Calculated properties

DFT-PBEsol run on monoclinic Si₈Ge₃C₃Sn₂ [#6] finished: mean density of states in a window of roughly ±0.4 eV centred on E_F = 0.149 states/eV per atom, enthalpy of mixing ΔH_mix from the R3m end members Si₄C₃Sn and Si₄Ge₃Sn = 160.2 meV/atom
DFT-PBEsol run on Zr5Sn4 [P63/mcm], Ti substituting for Zr (7-fold site), 1 in 20 finished: mean density of states in a window of roughly ±0.4 eV centred on E_F = 0.604 states/eV per atom
r²SCAN+D3(BJ) run on Sr4MoAlO8 [Cmmm] finished: mean density of states in a window of roughly ±0.4 eV centred on E_F = 0.170 states/eV per atom, spin polarization near E_F = 94.95 %
DFT-r2SCAN run on Ta2Te3, Cl substituting for Te (site 2 of 3) in a sheet, 1 in 18 finished: mean density of states in a window of roughly ±0.4 eV centred on E_F = 0.376 states/eV per atom
rev-vdW-DF2 run on Nb5Te4 [I4/m] finished: mean density of states in a window of roughly ±0.4 eV centred on E_F = 0.653 states/eV per atom
DFT-r2SCAN run on FrPbSb [C2/m], Te substituting for Sb, 1 in 12 finished: mean density of states in a window of roughly ±0.4 eV centred on E_F = 0.167 states/eV per atom
DFT-r2SCAN run on tetragonal Sc-Ni-Zn compound ScNi₂Zn [#123], neutral scandium vacancy defect, supercell size: 32 atoms finished: mean density of states in a window of roughly ±0.4 eV centred on E_F = 0.457 states/eV per atom
optB88-vdW run on rhombohedral Ru₃Sn₂S₂ (ruthenium tin sulfide) [#166], neutral tin vacancy defect (6-fold site), supercell size: 28 atoms finished: mean density of states in a window of roughly ±0.4 eV centred on E_F = 1.087 states/eV per atom
DFT-PBEsol run on V2Ti2O7 [C2/m], Fe substituting for Ti, 1 in 6 finished: mean density of states in a window of roughly ±0.4 eV centred on E_F = 0.469 states/eV per atom, spin polarization near E_F = 69.31 %, net magnetic moment of the simulation cell (spin only) = 12.07 μB, max. atomic spin moment m_s = 1.877 μB
vdW-DF-C09 run on IrCu2Al9 [P4/mmm] finished: mean density of states in a window of roughly ±0.4 eV centred on E_F = 0.331 states/eV per atom
optB88-vdW run on tetragonal La-Ir-Ni compound La₈Ir₅Ni [#82], neutral iridium vacancy defect (site 1 of 2), supercell size: 28 atoms finished: mean density of states in a window of roughly ±0.4 eV centred on E_F = 0.619 states/eV per atom
BEEF-vdW run on Sr2Pt2GaAl [C2/c], neutral Ga vacancy, 24-atom cell finished: mean density of states in a window of roughly ±0.4 eV centred on E_F = 0.531 states/eV per atom
SCAN+rVV10 run on tetragonal Ta-Pt-Ag compound Ta₂Pt₉Ag [#123], neutral platinum vacancy defect (site 4 of 4), supercell size: 24 atoms finished: mean density of states in a window of roughly ±0.4 eV centred on E_F = 0.402 states/eV per atom
DFT-PBEsol run on trigonal Co-Au-Cu-Sn compound CoAu₂Cu₃Sn₆ [#156] finished: mean density of states in a window of roughly ±0.4 eV centred on E_F = 0.440 states/eV per atom
vdW-DF2 run on monoclinic Au-Ag-Zn-Ni compound Au₆Ag₁₅Zn₁₀Ni₂ [#8], dopants on nearby sites finished: mean density of states in a window of roughly ±0.4 eV centred on E_F = 0.346 states/eV per atom
AM05 run on Rh3Te8 [R-3], Se substituting for Te (4-fold site), 1 in 24 finished: mean density of states in a window of roughly ±0.4 eV centred on E_F = 0.359 states/eV per atom